Simulation summary

| Crystal | Case | Functional | Remark | Lattice thermal conductivity at room temperature for a defect concentration of 1 × 10²¹ cm⁻³ [W/m·K] |
|---|---|---|---|---|
| 4H-CSi | carbon-site germanium (Ge_C), 4H polytype, hexagonal (h) C site, neutral, averaged over directions | PBEsol (partly with r2SCAN force constants) + T-matrix and Boltzmann transport | the same calculation in r2SCAN missed its lab check; rough, as it's largely extrapolated to long waves | 66.9 |